Computed values

Mn2OCl2 (space group Fdd2) / a study of an altermagnet's splitting in HSE06 (with r²SCAN's k-mesh correction) (remark: from a coarse k-mesh) / average altermagnetic spin splitting (HSE06): 0.096 eV
CrVF5 (space group No. 15) / a test of r²SCAN+U+rVV10's magnetic order (no splitting calculated) / average altermagnetic spin splitting (HSE06): 0.000 eV
Rb2ZnFe2S4 (space group P42/nnm) / a study of an altermagnet's splitting in HSE06 (with r²SCAN's k-mesh correction) (remark: from a coarse k-mesh) / average altermagnetic spin splitting (HSE06): 0.126 eV
Li3Fe2PdF12 (space group No. 35) / a test of r²SCAN+U's magnetic order (no splitting calculated) / average altermagnetic spin splitting (HSE06): 0.000 eV
Mn2FeCl6 (space group No. 58) / a study of an altermagnet's splitting in HSE06 (with r²SCAN+rVV10's k-mesh correction) (remark: from a coarse k-mesh) / average altermagnetic spin splitting (HSE06): 0.097 eV
Cu2MgO3 (space group Pmmn) / a test of r²SCAN's magnetic order (no splitting calculated) / average altermagnetic spin splitting (HSE06): 0.000 eV
TlMn2F5 (space group Cmmm) / a test of r²SCAN+U's magnetic order (no splitting calculated) / average altermagnetic spin splitting (HSE06): 0.000 eV
LiMn2Te2I (space group Cmc21) / a study of an altermagnet's splitting in HSE06 (with r²SCAN's k-mesh correction) / average altermagnetic spin splitting (HSE06): 0.022 eV
vanadium oxyhydroxide (VO(OH)) (space group No. 31) / a test of r²SCAN's magnetic order (no splitting calculated) / average altermagnetic spin splitting (HSE06): 0.000 eV
Co3CrI8 (space group C2/c) / a study of an altermagnet's splitting in HSE06 (with r²SCAN+U+rVV10's k-mesh correction) (remark: from a coarse k-mesh) / average altermagnetic spin splitting (HSE06): 0.097 eV
MnFeO3 (space group Cc) / a study of an altermagnet's splitting in HSE06 (with r²SCAN's k-mesh correction) (remark: from a coarse k-mesh) / average altermagnetic spin splitting (HSE06): 0.067 eV
tetracalcium aluminoferrite (Ca2FeAlO5) (space group No. 46) / a study of an altermagnet's splitting in HSE06 (with r²SCAN's k-mesh correction) / average altermagnetic spin splitting (HSE06): 0.010 eV